Calculated properties

## Ge2PbSi in R3m, (11-20) surface plane, t_film = 4.2 Å
DFT (PBE) results
ionization energy: 4.65 eV

## PbCl2-type calcium fluoride, (010) surface plane, t_film = 7.3 Å
HSE06@PBE results
electron affinity: 1.12 eV

## AlGaP2 in R3m, neutral gallium-site vacancy (VGa), biaxially strained by +4.5% in the (0001) plane ({111} in cubic notation), cell of 28 atoms, elemental reference states
SevenNet-0 (machine-learned potential) results
formation energy: 3.26 eV

## Cd2HgMg2SSe4 in Pm
DFT (PBE) results
remark: doubtful: it includes the strain energy of another functional's geometry
energy of mixing from Cd4HgSSe4 and Mg4HgSSe4 in the R3m structure: 0.920 meV/atom

## GeBi2Te4 in R3m, sheet, 1 layer
DFT-LDA results
remark: doubtful
ionization energy: 4.83 eV

## GeS2Sb2Te2 in R3m, tin-for-germanium substitution (SnGe), 1 of 4 replaced
PET-OMAD-S (machine-learned potential) results
remark: doubtful: it includes the strain energy of another functional's geometry
substitution energy: -0.28 eV

## rock-salt tantalum carbide, neutral interstitial hydrogen (H_i), periodic cell with 32 atoms
DFT (PBE) results
density of states within about 0.4 eV of the Fermi level: 0.293 states/eV per atom

## L12 In3Y, (111) surface plane, t_film = 10.5 Å
DFT (PBEsol) results
remark: doubtful
density of states within about 0.2 eV of the Fermi level: 0.509 states/eV per atom

## TiMoC2 in R-3m, (10-10) surface, 4.4 Å film
PW91 results
remark: doubtful: it includes the strain energy of another functional's geometry
surface energy: 3.29 J/m²

## MoSi4W in Cmmm, (010) surface plane, t_film = 11.8 Å
DFT (PBE) results
work function: 4.46 eV

## TaW2MoN4 in P3m1
DFT (PBE) results
formation energy: -0.41 eV per atom

## GaAl2AsP2 in Imm2
MACE-MPA-0+D3(BJ) (machine-learned potential) results
volume: 21.0 Å³ per atom